First-principles data

compound, space group, functional, density [g/cm³], mean distance to the nearest neighbour [Å], lattice constant a [Å], mean distance from the Cu site to its 12 nearest neighbours [Å]
Cu1 H3 Ni1, Pm-3m, r²SCAN, 6.388, 1.729, 3.193, 2.258